DFT results

tetragonal La₂Ni₄AgSn₃ in P-4m2, No. 115
functional: r2SCAN
width of the energy range where the principal components of Re ε differ in sign: 0.00 eV
average interband contribution to Im(ε) in the 800–2500 nm range: 26

monoclinic LaNi₃AuGa in P2/m, No. 10
functional: r2SCAN
width of the energy range where the principal components of Re ε differ in sign: 0.00 eV
average interband contribution to Im(ε) in the 800–2500 nm range: 43

rhombohedral Sc₃HfCu₄ in R-3m, No. 166
functional: r2SCAN
width of the energy range where the principal components of Re ε differ in sign: 0.00 eV
average interband contribution to Im(ε) in the 800–2500 nm range: 28

La5PdZn4 in P4/mmm
functional: r2SCAN
width of the energy range where the principal components of Re ε differ in sign: 0.00 eV
average interband contribution to Im(ε) in the 800–2500 nm range: 36

tetragonal CaAu₂GaAl in P4/nmm, No. 129
functional: r2SCAN
width of the energy range where the principal components of Re ε differ in sign: 0.00 eV
average interband contribution to Im(ε) in the 800–2500 nm range: 41

Y6ZnSe5 in C2/m
functional: r2SCAN
width of the energy range where the principal components of Re ε differ in sign: 0.00 eV
average interband contribution to Im(ε) in the 800–2500 nm range: 17

monoclinic La₄IrAu in P2₁/m, No. 11
functional: r2SCAN
width of the energy range where the principal components of Re ε differ in sign: 0.00 eV
average interband contribution to Im(ε) in the 800–2500 nm range: 45

tetragonal La₂Pd₄AuGe₃ in P-4m2, No. 115
functional: r2SCAN
width of the energy range where the principal components of Re ε differ in sign: 0.00 eV
average interband contribution to Im(ε) in the 800–2500 nm range: 35

Sr2RuIrIn4 in Amm2
functional: r2SCAN
width of the energy range where the principal components of Re ε differ in sign: 0.00 eV
average interband contribution to Im(ε) in the 800–2500 nm range: 30

rhombohedral PtAuZn₆ in R-3m, No. 166
functional: r2SCAN
width of the energy range where the principal components of Re ε differ in sign: 0.00 eV
average interband contribution to Im(ε) in the 800–2500 nm range: 14

orthorhombic Mg₅ZrAu₆ in Immm, No. 71
functional: r2SCAN
width of the energy range where the principal components of Re ε differ in sign: 0.00 eV
average interband contribution to Im(ε) in the 800–2500 nm range: 58

tetragonal Ba₂Pd₄Sn₃As in P-4m2, No. 115
functional: r2SCAN
width of the energy range where the principal components of Re ε differ in sign: 0.00 eV
average interband contribution to Im(ε) in the 800–2500 nm range: 38

orthorhombic LaAu₅Ga₃ in Cmcm, No. 63
functional: r2SCAN
width of the energy range where the principal components of Re ε differ in sign: 0.00 eV
average interband contribution to Im(ε) in the 800–2500 nm range: 50

orthorhombic Cu₃AuGe in Cmcm, No. 63
functional: r2SCAN
width of the energy range where the principal components of Re ε differ in sign: 0.00 eV
average interband contribution to Im(ε) in the 800–2500 nm range: 35

AgMnOTe in P4/nmm
functional: r2SCAN
width of the energy range where the principal components of Re ε differ in sign: 1.23 eV
average interband contribution to Im(ε) in the 800–2500 nm range: 3.7

tetragonal Ni₅Si₃ in I4cm, No. 108
functional: r2SCAN
width of the energy range where the principal components of Re ε differ in sign: 0.00 eV
average interband contribution to Im(ε) in the 800–2500 nm range: 31